First-principles data

At the r2SCAN+rVV10 level, La6Ni4N6SbP3 in Amm2 (remark: doubtful: it includes the strain energy of another functional's geometry) shows an excess enthalpy over a mechanical mixture of I4/mmm La3Ni2N3P2 and I4/mmm La3Ni2N3Sb2 of 12.44 meV per atom.